Li5Mg2N3 (R-3m, rhombohedral) was studied in r2SCAN meta-GGA, where its ρ_calc equals 2.00 g/cm³, its formation energy with respect to competing phases equals 29 meV per atom and its cohesive energy equals 3.18 eV atom⁻¹.

In2ZrSi3O9 (P6_3/m, hexagonal) was studied in r2SCAN meta-GGA, where its ρ_calc equals 4.22 g/cm³, its formation energy with respect to competing phases equals 85 meV per atom and its cohesive energy equals 6.04 eV atom⁻¹.

Sn2SI2 (C2/m, monoclinic) was studied in r²SCAN+rVV10, where its ρ_calc equals 4.52 g/cm³, its formation energy with respect to competing phases equals 125 meV per atom and its cohesive energy equals 2.99 eV atom⁻¹. Experiment gives Sn2SI2 (β, orthorhombic) a density of 5.325 g/cm³.

Within r2SCAN meta-GGA, K2TeI2Cl4 (I4/m, tetragonal) is found to have a ρ_calc of 3.17 g/cm³, a formation energy with respect to competing phases of 17 meV per atom and a cohesive energy of 2.54 eV atom⁻¹.

CaAl2Si2O8 (CAS2) (P2_1, monoclinic) was studied in r2SCAN meta-GGA, where its ρ_calc equals 2.69 g/cm³, its formation energy with respect to competing phases equals 3 meV per atom and its cohesive energy equals 6.42 eV atom⁻¹. As measured, it has a density of 2.7 g/cm³ (svyatoslavite, monoclinic).

K2Na3LiSb2 (R3m) was studied in r2SCAN meta-GGA, where its ρ_calc equals 3.01 g/cm³, its formation energy with respect to competing phases equals 28 meV per atom and its cohesive energy equals 2.04 eV atom⁻¹.

Within r²SCAN+rVV10, Li3NbS4 (P-43m, cubic) is found to have a ρ_calc of 1.87 g/cm³, a formation energy with respect to competing phases of 97 meV per atom and a cohesive energy of 4.25 eV atom⁻¹. When Li3NbS4 (rock salt) is measured, the density is 2.92 g/cm³ (powder, mechanochemically prepared, may contain amorphous phase, gas pycnometry).

Within r²SCAN+rVV10, Ca2AgPCl2 (P6_3/mmc, hexagonal) is found to have a ρ_calc of 3.27 g/cm³, a formation energy with respect to competing phases of 73 meV per atom and a cohesive energy of 4.07 eV atom⁻¹.

MgHSCl (Pmn2_1, orthorhombic) was studied in r2SCAN meta-GGA, where its ρ_calc equals 2.21 g/cm³.

Within r2SCAN meta-GGA, CsKAu (C2/m, monoclinic) is found to have a ρ_calc of 3.95 g/cm³, a formation energy with respect to competing phases of 10 meV per atom, a cohesive energy of 1.89 eV atom⁻¹ and a D(EF) of 0.61 per eV per atom.

BaSnH (Cmcm) was studied in r2SCAN meta-GGA, where its ρ_calc equals 5.18 g/cm³, its formation energy with respect to competing phases equals 40 meV per atom, its cohesive energy equals 3.17 eV atom⁻¹ and its D(EF) equals 0.30 per eV per atom.

Within r²SCAN+rVV10, NaNb2O4Br3 (Cmm2, orthorhombic) is found to have a ρ_calc of 4.42 g/cm³ and a cohesive energy of 5.27 eV atom⁻¹.

KTaS2 (P6_3/mmc, hexagonal) was studied in r2SCAN meta-GGA, where its ρ_calc equals 5.93 g/cm³, its formation energy with respect to competing phases equals 50 meV per atom and its cohesive energy equals 5.01 eV atom⁻¹.

Sc2PtZn (Fm-3m) was studied in GGA-PBEsol, where its ρ_calc equals 8.30 g/cm³ and its D(EF) equals 0.53 per eV per atom.

Li3CuUO5 (Cm, monoclinic) was studied in r2SCAN meta-GGA, where its ρ_calc equals 6.54 g/cm³, its formation energy with respect to competing phases equals 71 meV per atom and its cohesive energy equals 5.21 eV atom⁻¹.

KCu2S2 (I4/mmm, tetragonal) was studied in rev-vdW-DF2, where its ρ_calc equals 4.04 g/cm³, its formation energy with respect to competing phases equals -11 meV per atom and its D(EF) equals 0.62 per eV per atom.

Within r2SCAN meta-GGA, Hf2BN (R-3m, rhombohedral) is found to have a ρ_calc of 12.45 g/cm³, a formation energy with respect to competing phases of 101 meV per atom and a D(EF) of 0.21 per eV per atom.

K4AuBO3 (P-6m2, hexagonal) was studied in r²SCAN+rVV10, where its ρ_calc equals 3.69 g/cm³, its formation energy with respect to competing phases equals 135 meV per atom and its cohesive energy equals 4.08 eV atom⁻¹.

LaBiO3 (P21/c) was studied in r2SCAN meta-GGA, where its ρ_calc equals 7.62 g/cm³, its formation energy with respect to competing phases equals 71 meV per atom and its cohesive energy equals 5.41 eV atom⁻¹.

CaMg2Bi2 (P-3m1, trigonal) was studied in r²SCAN+rVV10, where its ρ_calc equals 5.66 g/cm³, its formation energy with respect to competing phases equals -93 meV per atom and its cohesive energy equals 2.89 eV atom⁻¹. In experiments on it, the density is 5.8 g/cm³ (Al2CaSi2 type, direct density measurement).

Within r2SCAN meta-GGA, TlGaBr2F2 (P4/mmm) is found to have a ρ_calc of 5.90 g/cm³.

Within vdW-DF3-opt2, cubic KCdF3 (Pm-3m) is found to have a ρ_calc of 4.07 g/cm³ and a formation energy with respect to competing phases of 35 meV per atom.

AcPd3H (Pm-3m, cubic) was studied in r2SCAN meta-GGA, where its ρ_calc equals 11.12 g/cm³, its formation energy with respect to competing phases equals 132 meV per atom, its cohesive energy equals 4.16 eV atom⁻¹ and its D(EF) equals 0.39 per eV per atom.

K3Ag3Sb2 (R-3m, rhombohedral) was studied in r²SCAN+rVV10, where its ρ_calc equals 4.72 g/cm³, its formation energy with respect to competing phases equals -15 meV per atom and its cohesive energy equals 2.63 eV atom⁻¹.

Within r2SCAN meta-GGA, CaMgTi2N4 (R-3m, rhombohedral) is found to have a ρ_calc of 4.22 g/cm³, a formation energy with respect to competing phases of 29 meV per atom and a cohesive energy of 5.61 eV atom⁻¹.

monoclinic sodium metathioantimonite was studied in vdW-DF-cx, where its ρ_calc equals 3.69 g/cm³ and its formation energy with respect to competing phases equals -56 meV per atom. In the lab, NaSbS2 (β, NaCl type, high-temperature modification, Fm-3m) shows a density of 3.6 g/cm³ (X-ray density).

Within r2SCAN meta-GGA, ErSc3O6 (Pc, monoclinic) (nonmagnetic calculation) is found to have a ρ_calc of 5.43 g/cm³.

BiTeI (bismuth tellurium iodide) (C2/m, monoclinic) was studied in r²SCAN+D4, where its ρ_calc equals 6.74 g/cm³. In experiments on BiTeI (P3m1), the density is 6.91 g/cm³.

Pt2TiGa (I4/mmm, tetragonal) was studied in r2SCAN meta-GGA, where its ρ_calc equals 14.07 g/cm³, its formation energy with respect to competing phases equals 37 meV per atom, its cohesive energy equals 5.58 eV atom⁻¹ and its D(EF) equals 0.36 per eV per atom.

Li2AlO2F (P-3m1) was studied in r2SCAN meta-GGA, where its ρ_calc equals 3.20 g/cm³ and its formation energy with respect to competing phases equals 1 meV per atom.

Within r²SCAN+rVV10, BeCN2 (Cc) is found to have a ρ_calc of 2.27 g/cm³, a formation energy with respect to competing phases of -82 meV per atom and a cohesive energy of 5.92 eV atom⁻¹.

LiB (lithium monoboride) (P6_3/mmc, hexagonal) was studied in r²SCAN+rVV10, where its ρ_calc equals 1.37 g/cm³, its formation energy with respect to competing phases equals 24 meV per atom, its cohesive energy equals 4.17 eV atom⁻¹ and its D(EF) equals 0.17 per eV per atom.